Calculated properties

When a substitutional Sc impurity at the Hf site neighboring a substitutional F impurity at the O site in ferroelectric orthorhombic HfO₂ (charge -1, spin 1/2, on the O site with 3 Hf at a mean 2.10 Å, about C1 symmetry, nucleus: Hf with 7 O at 2.05 to 2.23 Å, 3.41 Å from the atom with the most spin) is calculated with PBEsol on HSE06 geometries (remark: this charge is never the stable one; the electron may be partly the host's own), the atomic spin population (Voronoi partitioning) is 0.026 electrons.
We ran HSE06 on the Mn interstitial in diamond-cubic Ge [Fd3̄m, no. 227] (at the measured lattice, charge +1, spin 2, about C3v symmetry, nucleus: Ge with 4 Ge at 2.43 to 2.53 Å and 1 Mn at 2.88 Å, 2.88 Å from the atom with the most spin, mean of 3 alike) and found that its atomic spin population (Voronoi partitioning) is -0.033 electrons, its s contribution to the site's PAW-sphere spin magnetisation is 0.001 electrons, its site-projected net spin of p character (PAW sphere) is -0.019 electrons and its integrated d spin density inside the atomic PAW sphere is 0.001 electrons.
When a substitutional Tc impurity at the Si site in zinc-blende Si₀.₅Ge₀.₅ [F4̄3m, no. 216] (an ordered alloy, charge 0, spin 1/2, about D2d symmetry, nucleus: Ge with 4 Si at 2.40 to 2.41 Å, 6.06 Å from the atom with the most spin, mean of 8 alike) is calculated with DD-PBE0 on HSE06 geometries, the atomic spin population (Voronoi partitioning) is -0.001 electrons.
We ran r2SCAN on HSE06 geometries on Bi on Si's site in alpha-quartz SiO2 [P3221] (charge 0, spin 1/2, about C1 symmetry, nucleus: O with 1 Si at 1.62 Å and 1 Bi at 2.11 Å, with the most spin) and found that its atomic spin population (Voronoi partitioning) is 0.291 electrons.
We ran r2SCAN on HSE06 geometries on a substitutional N impurity at the O site neighboring a substitutional Al impurity at the La site in hexagonal La₂O₃ (charge +2, spin 1/2, on the O site with 4 La at a mean 2.39 Å, about C1 symmetry, nucleus: La with 7 O at 2.39 to 2.75 Å, 5.42 Å from the atom with the most spin) and found that its atomic spin population (Voronoi partitioning) is 0.002 electrons.
When Ru on Si's site in 4H-SiC [P63mc] (4H polytype, charge +1, spin 1/2, on the hexagonal site of Si, about C1 symmetry, nucleus: Si with 4 C at 1.88 to 1.91 Å, 3.11 Å from the atom with the most spin) is calculated with r2SCAN on HSE06 geometries (remark: sensitive to the k-mesh), the atomic spin population (Voronoi partitioning) is 0.019 electrons.
When Be on C's site next to Ge on C's site in C [Fd-3m] (charge -1, spin 1/2, about C3v symmetry, nucleus: C with 3 C at 1.51 to 1.53 Å and 1 Be at 1.61 Å, 2.52 Å from the atom with the most spin, mean of 3 alike) is calculated with r2SCAN on HSE06 geometries, the atomic spin population (Voronoi partitioning) is 0.067 electrons.
We ran PBEsol on HSE06 geometries on Cr on Ti's site in rutile TiO2 [P42/mnm] (charge 0, spin 1, about C2 symmetry, nucleus: Ti with 6 O at 1.85 to 2.09 Å, 3.55 Å from the atom with the most spin, mean of 2 alike) and found that its atomic spin population (Voronoi partitioning) is 0.014 electrons.
We ran HSE06 on a substitutional Pd impurity at the Zr site in monoclinic O₂Zr (charge -3, spin 1/2, about C1 symmetry, nucleus: Zr with 7 O at 1.96 to 2.31 Å, 3.69 Å from the atom with the most spin) and found that its atomic spin population (Voronoi partitioning) is 0.008 electrons, its s contribution to the site's PAW-sphere spin magnetisation is 0.001 electrons and its integrated d spin density inside the atomic PAW sphere is 0.006 electrons.
We ran r2SCAN on HSE06 geometries on Si on Hf's site next to a vacancy of O in HfZrO4 [Pc] (polar orthorhombic phase, Hf and Zr in alternate (001) planes, charge -1, spin 1/2, on the O site with 2 Hf and 1 Zr at a mean 2.11 Å, about C1 symmetry, nucleus: Hf with 6 O at 2.01 to 2.28 Å, 3.29 Å from the atom with the most spin) and found that its atomic spin population (Voronoi partitioning) is 0.059 electrons.
When the H interstitial neighboring a substitutional F impurity at the O site in cubic O₃Y₂ [Ia3̄, no. 206] (charge -1, spin 1/2, about C1 symmetry, nucleus: Y with 5 O at 2.20 to 2.34 Å and 1 F at 2.35 Å, with the most spin) is calculated with DD-PBE0 on HSE06 geometries, the atomic spin population (Voronoi partitioning) is 0.202 electrons.
We ran HSE06 on interstitial Mo in alpha-Al2O3 [R-3c] (charge +2, spin 1, about S6 symmetry, nucleus: Mo with 6 O at 2.07 Å and 2 Al at 2.30 Å, part of the defect and with the most spin) and found that its atomic spin population (Voronoi partitioning) is 1.540 electrons, its s contribution to the site's PAW-sphere spin magnetisation is 0.005 electrons, its site-projected net spin of p character (PAW sphere) is -0.001 electrons, its integrated d spin density inside the atomic PAW sphere is 1.392 electrons and its f component of the site's PAW-sphere spin magnetisation is 0.001 electrons.
We ran DD-PBE0 on HSE06 geometries on substitutional Se neighboring substitutional N in Si-I (charge 0, spin 1/2, about C3v symmetry, nucleus: Si with 4 Si at 2.36 Å, 5.88 Å from the atom with the most spin, mean of 6 alike) (remark: the cell is far too small for this state; sensitive to the k-mesh) and found that its atomic spin population (Voronoi partitioning) is 0.007 electrons.
When a substitutional N impurity at the O site neighboring a substitutional Ga impurity at the In site in cubic In₂O₃ (charge 0, spin 1/2, on the In site with 6 O at a mean 2.19 Å, about C1 symmetry, nucleus: In with 5 O at 2.15 to 2.23 Å and 1 N at 2.18 Å, 2.18 Å from the atom with the most spin) is calculated with r2SCAN on HSE06 geometries, the atomic spin population (Voronoi partitioning) is -0.008 electrons.
We ran PBEsol on HSE06 geometries on a substitutional Te impurity at the P site neighboring a substitutional Si impurity at the Ga site in 3C-GaP (charge +1, spin 1/2, about C3v symmetry, nucleus: Ga with 4 P at 2.35 to 2.39 Å, 3.93 Å from the atom with the most spin, mean of 6 alike) (remark: this charge is never the stable one) and found that its atomic spin population (Voronoi partitioning) is 0.018 electrons.
We ran PBEsol on HSE06 geometries on B on Si's site next to F on O's site in HfSiO4 [I41/amd] (charge -1, spin 1/2, about Cs symmetry, nucleus: Hf with 7 O at 2.09 to 2.32 Å and 1 F at 2.18 Å, 3.39 Å from the atom with the most spin) (remark: this charge is never the stable one) and found that its atomic spin population (Voronoi partitioning) is 0.025 electrons.